Computed values

When the (11-20) surface of MgRh4Zn3 (R-3m) (10.6 Å film) is calculated with r²SCAN+rVV10, the density of states within about 0.2 eV of the Fermi energy is 0.749 states/eV per atom.

When a (100)-oriented CeCuOTe surface (P4/nmm) (film thickness 4.0 Å) is calculated with hybrid DFT (HSE06), the largest local magnetic moment (spin contribution) is 0.920 μB.